Crystal, Case, Functional, Remark, Shortest edge of the pseudocubic cell [Å], Middle edge of the pseudocubic cell [Å], Longest edge of the pseudocubic cell [Å]
"Ge:ZrO2 in the antipolar Pbca phase, 6.25 cation% Ge", "clamped to the polar phase's (111) plane at -2% biaxial strain, in its own lowest orientation, one quasi-random Zr30Ge2O64 cell", r²SCAN, not checked against measurements, 5.007, 5.051, 5.232
tetragonal P42/nmc ZrO2 with Fe substituting 12.5% of the cation sites and charge-compensating vacancies on 3.12% of the O sites, "stress-free, one quasi-random Zr28Fe4O62 cell", r2SCAN+rVV10, "not checked against measurements; the tetragonal cell is distorted, and is tetragonal only on average", 5.068, 5.106, 5.149
tetragonal P42/nmc ZrO2 with Ag substituting 6.25% of the cation sites and charge-compensating vacancies on 4.69% of the O sites, "stress-free, one quasi-random Zr30Ag2O61 cell", r²SCAN, "not checked against measurements; the tetragonal cell is distorted, and is tetragonal only on average", 5.125, 5.126, 5.194
monoclinic (P21/c) Hf0.5Zr0.5O2 with Ti on 6.25% of the cation sites, "clamped to the polar phase's (001) plane at -2% biaxial strain, in its own lowest orientation, one quasi-random Hf15Zr15Ti2O64 cell", GGA-PBEsol, not checked against measurements, 4.914, 5.129, 5.339
monoclinic P21/c HfO2 with 6.25% cation-site Gd doping and 1.56% of O sites vacant for charge compensation, "clamped to the polar phase's (001) plane at -2% biaxial strain, in its own lowest orientation, one quasi-random Hf30Gd2O63 cell", LDA, not checked against measurements, 4.896, 5.095, 5.330
non-polar orthorhombic (Pbcn) Hf0.5Zr0.5O2, "clamped to the polar phase's (001) plane at -2% biaxial strain, in its own lowest orientation, one quasi-random Hf16Zr16O64 cell", GGA-PBEsol, not checked against measurements, 4.934, 5.137, 5.727
antipolar orthorhombic (Pbca) HfO2 with Si on 3.12% of the cation sites and uncompensated vacancies on 3.12% of the O sites, "stress-free, one quasi-random Hf31SiO62 cell", r2SCAN+rVV10, not checked against measurements, 4.975, 5.054, 5.221
antipolar orthorhombic (Pbca) ZrO2 co-doped with 6.25 cat.% Y and 6.25 cat.% Nb, "clamped to the polar phase's (001) plane at 0% biaxial strain, in its own lowest orientation, one quasi-random Zr28Y2Nb2O64 cell", GGA-PBEsol, not checked against measurements, 5.032, 5.059, 5.262
ZrO2 with the monoclinic P21/c structure and dual cation substitution by Al (6.25%) and W (3.12%), "stress-free, one quasi-random Zr29Al2WO64 cell", LDA, not checked against measurements, 5.060, 5.130, 5.248
"antipolar orthorhombic ZrO2 (space group Pbca) in which gadolinium and germanium substitute for 12.5% and 6.25% of the cations, respectively, and 3.12% of the oxygen sites are left empty to compensate", "stress-free, one quasi-random Zr26Gd4Ge2O62 cell", GGA-PBEsol, not checked against measurements, 5.090, 5.115, 5.247
Hf0.5Zr0.5O2 with the monoclinic P21/c structure and dual cation substitution by Ga (9.38%) and V (9.38%), "stress-free, one quasi-random Hf13Zr13Ga3V3O64 cell", LDA, not checked against measurements, 5.033, 5.058, 5.268
polar orthorhombic (Pca21) HfO2 with Sr on 3.12% of the cation sites and compensating vacancies on 1.56% of the O sites, "clamped to the polar phase's (001) plane at -1% biaxial strain, in its own lowest orientation, one quasi-random Hf31SrO63 cell", r²SCAN, not checked against measurements, 4.985, 5.115, 5.207
antipolar orthorhombic Pbca HfO2 with an uncompensated oxygen-vacancy concentration of 1.56% of O sites, "clamped to the polar phase's (001) plane at +2% biaxial strain, in its own lowest orientation, Hf32O63 cell", LDA, not checked against measurements, 4.865, 5.076, 5.285
non-polar orthorhombic (Pbcn) Hf0.5Zr0.5O2 with Ce on 6.25% of the cation sites, "clamped to the polar phase's (001) plane at -3% biaxial strain, in its own lowest orientation, one quasi-random Hf15Zr15Ce2O64 cell", r²SCAN, not checked against measurements, 4.926, 5.127, 5.821
tetragonal P42/nmc HfO2, "clamped to the polar phase's (111) plane at -3% biaxial strain, in its own lowest orientation", r²SCAN, "not checked against measurements; the tetragonal cell is distorted, and is tetragonal only on average", 5.134, 5.147, 5.412
tetragonal P42/nmc ZrO2 with Zn substituting 3.12% of the cation sites and charge-compensating vacancies on 1.56% of the O sites, "clamped to the polar phase's (001) plane at -2% biaxial strain, in its own lowest orientation, one quasi-random Zr31ZnO63 cell", r2SCAN+rVV10, not checked against measurements, 4.957, 5.158, 5.211
tetragonal P42/nmc ZrO2, "clamped to the polar phase's (111) plane at -3% biaxial strain, in its own lowest orientation", GGA-PBEsol, "not checked against measurements; the tetragonal cell is distorted, and is tetragonal only on average", 5.131, 5.152, 5.361
monoclinic P21/c ZrO2 with 6.25% cation-site Y doping and 1.56% of O sites vacant for charge compensation, "clamped to the polar phase's (001) plane at -3% biaxial strain, in its own lowest orientation, one quasi-random Zr30Y2O63 cell", LDA, not checked against measurements, 4.881, 5.064, 5.424
monoclinic ZrO2 (P21/c) with uncompensated O vacancies on 1.56% of O sites, "clamped to the polar phase's (001) plane at -2% biaxial strain, in its own lowest orientation, Zr32O63 cell", LDA, not checked against measurements, 4.916, 5.108, 5.305
nonpolar orthorhombic Pbcn Hf0.5Zr0.5O2 co-doped with 6.25% Sc on the cation sublattice and 3.12% F on the anion sublattice, "stress-free, one quasi-random Hf15Zr15Sc2O62F2 cell", r²SCAN, not checked against measurements, 4.942, 5.233, 5.733
monoclinic P21/c ZrO2 with 12.5% cation-site Al doping and 3.12% of O sites vacant for charge compensation, "stress-free, one quasi-random Zr28Al4O62 cell", r²SCAN, not checked against measurements, 5.088, 5.191, 5.281
polar orthorhombic (Pca21) Hf0.5Zr0.5O2 with Y on 6.25% of the cation sites and compensating vacancies on 1.56% of the O sites, "clamped to the polar phase's (001) plane at -1% biaxial strain, in its own lowest orientation, one quasi-random Hf15Zr15Y2O63 cell", LDA, not checked against measurements, 4.962, 5.079, 5.155
antipolar Pbca HfO2 co-doped with 6.25% Ta on the cation sublattice and 3.12% N on the anion sublattice, "stress-free, one quasi-random Hf30Ta2O62N2 cell", GGA-PBEsol, not checked against measurements, 4.984, 5.044, 5.210
monoclinic (P21/c) ZrO2 with Sc on 12.5% of the cation sites and F on 6.25% of the anion sites, "stress-free, one quasi-random Zr28Sc4O60F4 cell", HSE, not checked against measurements, 5.157, 5.181, 5.325